Crystal, Space group, Theory, Computed band gap [eV]
CsMgBi, P213, HSE06 with spin-orbit coupling, 0.38
CaB4O7, Pmn21, DFT (r2SCAN), 7.11
rhombohedral TaHfCu6Te7I, R3m, hybrid DFT (HSE06), 0.62
Re4Os2Ir, Cmcm, r²SCANh, 0.00
VIrB, Pnma, DFT (PBEsol), 0.00
trigonal Al2Ga4Sb5As, P3m1, hybrid DFT (HSE06), 0.58
rhombohedral In3AlF6 (indium aluminum fluoride), R-3, an optimally tuned hybrid with spin-orbit coupling, 3.82
MgHgCd2S4, I-42m, hybrid DFT (HSE06), 2.18
Sc2ZnB6, Pbam, DFT (r2SCAN), 0.00
orthorhombic ScPtZn intermetallic, Cmcm, DFT (r2SCAN), 0.00
cubic AcAs (actinium arsenide), Fm-3m, DFT (r2SCAN), 0.34
rhombohedral Li3Ca2N2 (lithium calcium nitride), R-3m, DFT (r2SCAN), 0.00